First-principles data

Calculations on a Sr_Hf center in baddeleyite-type hafnia (total magnetic moment 2 μB for q = +2 and 1 μB for q = +1, metastable configuration at q = +2) with r²SCAN (remark: one charge would lose its carrier to a band; depends on the cell's size; the host also self-traps holes; such energies were too low in their lab check) yield a vertical photoionization energy for hole emission from charge state +2 of 0.15 eV.